VBr2 (P-3m1): theory against experiment

### Density
| source | value | notes |
|---|---|---|
| experiment | 4.58 g/cm³ | hexagonal |
| experiment | 4.52 g/cm³ | CdI2 type, 293 K, pyknometry |
| experiment | 4.61 g/cm³ | X-ray density |
| r2SCAN+rVV10 | 4.64 g/cm³ | calculated |
| HSE06+D3 | 4.81 g/cm³ | calculated |
| r2SCAN+U+rVV10 | 4.56 g/cm³ | calculated |
| r2SCAN+D3(BJ) | 4.564 g/cm³ | calculated |

### Curie-Weiss temperature
| source | value | notes |
|---|---|---|
| experiment | -335 K | CdI2 type, from high-temperature susceptibility, magnetic susceptibility |
| r2SCAN+U+rVV10 | -123 K | calculated |

### Bulk modulus
| source | value | notes |
|---|---|---|
| experiment | 23.9 GPa | - |
| r2SCAN+U+rVV10 | 23.3 GPa | calculated |

### Lattice constant a
| source | value | notes |
|---|---|---|
| experiment | 3.768 Å | CdI2 type |
| experiment | 3.776 Å | hexagonal |
| experiment | 3.77 Å | CdI2 type |
| r2SCAN+D3(BJ) | 3.799 Å | calculated |

### Cohesive energy
| source | value | notes |
|---|---|---|
| experiment | 3.81 eV per atom | heats of formation |
| r2SCAN+rVV10 | 3.91 eV/atom | calculated |

### Lattice constant c
| source | value | notes |
|---|---|---|
| experiment | 6.18 Å | CdI2 type |
| experiment | 6.23 Å | CdI2 type, 298 K |
| experiment | 6.192 Å | hexagonal |
| r2SCAN+D3(BJ) | 6.134 Å | calculated |